Calculated properties

- low-temperature trithallium lead pentabromide: r2SCAN+rVV10 n-type DOS effective mass 1.8 m0, 300 K effective density of conduction-band states N_C 6.3e+19 per cm³, gap to the next-higher conduction band 0.00 eV, hole effective mass 2.1 m0, m_h* (DOS) 4.9 m0, valence band effective density of states N_v at 300 K 2.7e+20 per cm³